We ran a calculation of masses (PBEsol's bands fitted to HSE06's, without spin-orbit coupling) on β-SnS (Cmcm) and found that its n-type Fermi surface complexity factor N_v*K* from HSE06 is 2.5, its density of states effective mass for electrons m_de with the HSE06 hybrid functional is 0.37 m_e, its smallest principal electron effective mass (HSE06) is 0.08 m_e, its maximum eigenvalue of the electron effective mass tensor at the HSE06 level is 0.95 m_e, its minimum vertical separation between the two lowest conduction bands near the CBM (HSE06) is 2.65 eV and its assured Fermi surface complexity factor for electrons from HSE06 is 2.5.
When Zn2SbBF4 (Pna21) is calculated with r²SCAN+rVV10 with independent particles and HSE06's gap, at long wavelengths, the long-wavelength birefringence in the independent-particle approximation is 0.120 and the independent-particle refractive index in the long-wavelength limit is 2.05.